First-principles data

GaN, Ti at an interstitial site, charge +2, spin 1, about C3v symmetry, nucleus: Ga with 4 N at 1.94 to 1.97 Å, 4.08 Å from the atom with the most spin, mean of 3 alike by PBEsol on HSE06 geometries (remark: the isotropic part lacks core polarization) -> ⁶⁹Ga isotropic hyperfine coupling -5.08 MHz, ⁶⁹Ga anisotropic hyperfine parameter b (A∥ = a + 2b) -0.46 MHz
beta-Ga2O3 (C2/m, monoclinic), Cr substitutional on Ga, charge 0, spin 3/2, on the Ga site with 6 O at a mean 2.00 Å, about Cs symmetry, nucleus: Ga with 6 O at 1.94 to 2.08 Å, 3.08 Å from the atom with the most spin, mean of 2 alike by PBEsol on HSE06 geometries (remark: the isotropic part lacks core polarization) -> ⁶⁹Ga isotropic hyperfine coupling 27.6 MHz, ⁶⁹Ga anisotropic hyperfine parameter b (A∥ = a + 2b) 0.90 MHz